DFT (r2SCAN) predicts that MnFe₆Ge (space group P6̄m2) has an average Bader volume of Mn of 11.6 Å³, an average Bader volume of Fe of 11.7 Å³ and an average Bader volume of Ge of 15.2 Å³.

DFT (r2SCAN) gives Ta₅Mo₃ (space group P2/m) an average Bader volume of Ta of 16.5 Å³ and an average Bader volume of Mo of 17.9 Å³.